Calculated properties

When a bilayer of MoSiGeN4 (N-Si-N-Mo-N-Ge-N from the bottom) in AbBcBbA AbBcBbA stacking (sites lettered from the bottom, anions in capitals) is calculated with optB86b-vdW (remark: not checked against measurements), the ΔE relative to AbBcBbA BcCaCcB stacking is 60.17 meV per unit cell, the interlayer distance between facing atomic planes is 3.439 Å and the out-of-plane potential difference (top minus bottom, in vacuum) is -1038.6 mV.